Ti3MoGa2 (P4/mmm, No. 123) | r2SCAN | shear modulus: 51.0 GPa | Young's modulus E: 136 GPa | ν: 0.34 | density ρ: 6.66 g/cm³ | bulk modulus of elasticity: 139 GPa | universal anisotropy index A^U: 0.54